1. Au2Ag3In2 (C2/m): PET-MAD-S 1.6 (machine-learned potential) lowest optical phonon at the zone centre (negative if imaginary) 43.38 cm⁻¹
2. Au2SnSb2 (R-3m): DFT-PBEsol lowest optical phonon at the zone centre (negative if imaginary) 52.13 cm⁻¹
3. BaPt2Sb2 (C2/m): DFT-PBEsol lowest optical phonon at the zone centre (negative if imaginary) 22.48 cm⁻¹
4. Al<sub>5</sub>CuRu<sub>4</sub> (P4/m): DFT-PBEsol lowest optical phonon at the zone centre (negative if imaginary) 134.6 cm⁻¹
5. InTi<sub>2</sub>S (R3m): PET-OMAD-S (machine-learned potential) lowest optical phonon at the zone centre (negative if imaginary) 91.10 cm⁻¹
6. YSbS<sub>3</sub> (P2<sub>1</sub>/m): PET-OMAD-S (machine-learned potential) lowest optical phonon at the zone centre (negative if imaginary) 64.00 cm⁻¹
7. ZrTi2V2N5 (I4/mmm): DFT-PBEsol lowest optical phonon at the zone centre (negative if imaginary) 118.8 cm⁻¹
8. Zn<sub>3</sub>YMg<sub>3</sub> (P6<sub>3</sub>/m): DFT-PBEsol lowest optical phonon at the zone centre (negative if imaginary) 26.60 cm⁻¹
9. KCs<sub>2</sub>I<sub>3</sub> (P-3m1): DFT-PBEsol lowest optical phonon at the zone centre (negative if imaginary) 34.21 cm⁻¹
10. Cu<sub>3</sub>Ni<sub>8</sub> (C2/m): DFT-PBEsol lowest optical phonon at the zone centre (negative if imaginary) 104.1 cm⁻¹
11. PtPd<sub>2</sub>Ge<sub>2</sub> (Cmc2<sub>1</sub>): PET-MAD-S 1.6 (machine-learned potential) lowest optical phonon at the zone centre (negative if imaginary) 40.82 cm⁻¹
12. CrFrSe<sub>2</sub> (R3m): DFT-PBEsol lowest optical phonon at the zone centre (negative if imaginary) 54.09 cm⁻¹
13. Tl<sub>2</sub>CaI<sub>4</sub> (C2/m): SevenNet-l3i5 (machine-learned potential) lowest optical phonon at the zone centre (negative if imaginary) 22.16 cm⁻¹
14. Pt6Ga8Ge (R-3): DFT-PBEsol lowest optical phonon at the zone centre (negative if imaginary) 69.47 cm⁻¹
15. Ni<sub>5</sub>PtCo (R3m): EAM (force field) lowest optical phonon at the zone centre (negative if imaginary) 47.11 cm⁻¹
16. AlGaS<sub>3</sub> (Cmc2<sub>1</sub>): PET-OMat-S+D3(BJ) (machine-learned potential) lowest optical phonon at the zone centre (negative if imaginary) 62.62 cm⁻¹
17. Sn<sub>3</sub>Cu<sub>2</sub>Au (R-3): PET-OMat-S (machine-learned potential) lowest optical phonon at the zone centre (negative if imaginary) 56.92 cm⁻¹
18. MnKCl<sub>3</sub> (P4/mbm): DFT-PBEsol (remark: not the ground state) lowest optical phonon at the zone centre (negative if imaginary) 35.90 cm⁻¹
19. Sc6RuP2 (P-62m): MACE-MPA-0 (machine-learned potential) lowest optical phonon at the zone centre (negative if imaginary) 86.39 cm⁻¹
20. RhLaSi<sub>2</sub> (P2<sub>1</sub>/m): PET-OMat-S (machine-learned potential) lowest optical phonon at the zone centre (negative if imaginary) 74.02 cm⁻¹
21. Co2Pd2Ni3 (Imm2): SevenNet-0 (machine-learned potential) lowest optical phonon at the zone centre (negative if imaginary) 51.48 cm⁻¹
22. Co<sub>6</sub>BaAs<sub>4</sub> (I4/mmm): DFT-PBEsol lowest optical phonon at the zone centre (negative if imaginary) 76.70 cm⁻¹
23. Cu<sub>5</sub>Au<sub>6</sub> (Immm): EAM (force field) lowest optical phonon at the zone centre (negative if imaginary) 34.34 cm⁻¹
24. FePdNi (I4mm): PET-OMat-S (machine-learned potential) lowest optical phonon at the zone centre (negative if imaginary) 132.5 cm⁻¹
25. Co<sub>2</sub>FeScSb<sub>2</sub> (Pmn2<sub>1</sub>): DFT-r2SCAN lowest optical phonon at the zone centre (negative if imaginary) 90.61 cm⁻¹
26. FeMn<sub>2</sub> (C2/m): SevenNet-0 (machine-learned potential) lowest optical phonon at the zone centre (negative if imaginary) 119.9 cm⁻¹
27. Al<sub>2</sub>Cu<sub>2</sub>Co<sub>3</sub> (R3m): EAM (force field) lowest optical phonon at the zone centre (negative if imaginary) 46.74 cm⁻¹
28. CuRu<sub>3</sub>Ta<sub>2</sub>Ti<sub>2</sub> (R3m): MACE-MPA-0 (machine-learned potential) lowest optical phonon at the zone centre (negative if imaginary) 46.72 cm⁻¹
29. Zr<sub>5</sub>CN<sub>4</sub> (Immm): PET-OMAD-S (machine-learned potential) lowest optical phonon at the zone centre (negative if imaginary) 129.6 cm⁻¹
30. CdAg<sub>2</sub>SiSSe<sub>3</sub> (Cm): DFT-PBEsol lowest optical phonon at the zone centre (negative if imaginary) 28.81 cm⁻¹
31. In<sub>2</sub>AgSr (R-3m): PET-MAD-S 1.6 (machine-learned potential) lowest optical phonon at the zone centre (negative if imaginary) 48.45 cm⁻¹
32. SnIrSc (P-62m): DFT-PBEsol lowest optical phonon at the zone centre (negative if imaginary) 90.63 cm⁻¹